DFT results

H2O2 adsorbed on bare Si(100), with buckled dimers (p(2×2)) (coverage 0.85 per nm², reacted: split into 2 × OH (on Si), 1 O-O bond opened) was studied in ωB97M-V//r2SCAN+rVV10 (remark: the same calculation in r2SCAN+rVV10 missed its lab check; other products may be lower), where its reactive adsorption energy from the gas (negative if exothermic) equals -7.08 eV.
ClF3 adsorbed on bare bixbyite-structured In2O3(111) (coverage 0.56 per nm², reacted: split into F2Cl (on In and O) and F (on In), 1 Cl-F bond opened) was studied in ωB97M-V//r2SCAN+rVV10 (remark: not checked against measurements; other products may be lower), where its reactive adsorption energy from the gas (negative if exothermic) equals -4.20 eV.
MoCl5 on the bare (010) surface of orthorhombic NiSi (Pnma, b the shortest lattice parameter) (coverage 0.89 per nm², reacted: split into MoCl4 (on Ni and Si) and Cl (on Si), 1 Mo-Cl bond opened) was studied in rev-vdW-DF2 (remark: not checked against measurements; the thin slab distorts; the surface is metastable, as it has a lower form; other products may be lower), where its reactive adsorption energy from the gas (negative if exothermic) equals -4.13 eV.
Within ωB97M-V//r2SCAN+rVV10, Sn(NMe2)4 adsorbed on α-quartz SiO2(0001) with 9.7 geminal silanols per nm² (coverage 0.70 per nm², reacted: SnC8H26N4 (with H2 from the surface, on O)) (remark: the same calculation in r2SCAN+rVV10 missed its lab check; other products may be lower) is found to have a reactive adsorption energy from the gas (negative if exothermic) of -1.87 eV.
Within rev-vdW-DF2//r2SCAN+rVV10, OH on the (100)-(2×1) face of diamond with one H per dimer atom (coverage 0.99 per nm², reacted: OH2 (with H from the surface, unbound)) (remark: not checked against measurements) is found to have a reactive adsorption energy from the gas (negative if exothermic) of -1.12 eV.
Within rev-vdW-DF2, HexSH adsorbed on Mo(110), with half a layer of O in threefold hollows (2×1) (coverage 0.89 per nm², reacted: split into C6H13S (on Mo) and H (on Mo), 1 S-H bond opened) (remark: not checked against measurements; other products may be lower) is found to have a reactive adsorption energy from the gas (negative if exothermic) of -2.51 eV.
acetylacetone (enol) adsorbed on Si0.5Ge0.5(100)-(2×1), with one H on each dimer atom (coverage 0.82 per nm², reacted: C5H9O2 (with H from the surface, on Si), 1 O-H bond opened and 1 O-H bond formed) was studied in rev-vdW-DF2//r2SCAN+rVV10 (remark: not checked against measurements; one random arrangement of the alloy; other products may be lower), where its reactive adsorption energy from the gas (negative if exothermic) equals -1.06 eV.
ZnEt2 adsorbed on bare W(110) (coverage 0.88 per nm², reacted: split into ZnC2H5 (on W) and C2H5 (on W), 1 Zn-C bond opened) was studied in rev-vdW-DF2 (remark: the same calculation in r2SCAN+rVV10 missed its lab check; other products may be lower), where its reactive adsorption energy from the gas (negative if exothermic) equals -2.68 eV.
Within r2SCAN+rVV10, GeH4 on θ = 0.25 ML O (hcp hollows, 2×2) on Ru(0001) (coverage 0.99 per nm², reacted: split into GeH3 (on Ru) and H (on Ru), 1 Ge-H bond opened) (remark: not checked against measurements) is found to have a reactive adsorption energy from the gas (negative if exothermic) of -2.05 eV.
Within RPBE, PH3 adsorbed on bare θ-TaN(0001), ending in Ta (coverage 1.12 per nm², reacted: split into PH (on Ta) and 2 × H (on Ta), 2 P-H bonds opened) (remark: the same calculation in r2SCAN+rVV10 missed its lab check; the surface is metastable, as it has a lower form; other products may be lower) is found to have a reactive adsorption energy from the gas (negative if exothermic) of -4.59 eV.
Within ωB97M-V//r2SCAN+rVV10, AlMe3 adsorbed on hydroxylated β-Ga2O3(010), with 5.8 terminal OH and 5.8 bridging OH per nm² (coverage 0.73 per nm², reacted: split into AlC2H6 (on O) and CH3 (on Ga), 1 Al-C bond opened) (remark: not checked against measurements; counts from the monomer, though the vapour can be largely dimers; other products may be lower) is found to have a reactive adsorption energy from the gas (negative if exothermic) of -2.57 eV.
Within ωB97M-V//r2SCAN+rVV10, F2 adsorbed on hydroxylated α-Al2O3(0001), with 15.3 bridging OH per nm² (coverage 0.73 per nm², reacted: split into F (on O) and HF (with H from the surface, unbound), 1 F-F bond opened) (remark: not checked against measurements) is found to have a reactive adsorption energy from the gas (negative if exothermic) of -2.22 eV.
Within rev-vdW-DF2, SiH3Cl adsorbed on bare Ir(111) (coverage 0.98 per nm², reacted: split into SiCl (on Ir) and 3 × H (on Ir), 3 Si-H bonds opened) (remark: the same calculation in r2SCAN+rVV10 missed its lab check) is found to have a reactive adsorption energy from the gas (negative if exothermic) of -3.26 eV.
HBr adsorbed on fluorinated wurtzite ZnO(10-10), with 11.9 F per nm² (coverage 0.75 per nm², reacted: split into Br (on Zn) and H (on O), 1 Br-H bond opened) was studied in r2SCAN+rVV10 (remark: not checked against measurements; the surface is metastable, as it has a lower form; other products may be lower), where its reactive adsorption energy from the gas (negative if exothermic) equals -1.52 eV.
Within r2SCAN+rVV10, Hf(NMe2)4 adsorbed on amorphous HfO2 with 6.7 OH per nm² (coverage 0.84 per nm², reacted: HfC8H25N4 (with H from the surface, on Hf and O)) (remark: not checked against measurements; one small patch, and a learned potential made the glass; other products may be lower) is found to have a reactive adsorption energy from the gas (negative if exothermic) of -3.05 eV.
GaMe3 adsorbed on bare Ge(100), with buckled dimers (p(2×2)) (coverage 0.78 per nm², reacted: split into GaC2H6 (on Ge) and CH3 (on Ge), 1 Ga-C bond opened) was studied in ωB97M-V//r2SCAN+rVV10 (remark: the same calculation in r2SCAN+rVV10 missed its lab check; other products may be lower), where its reactive adsorption energy from the gas (negative if exothermic) equals -2.18 eV.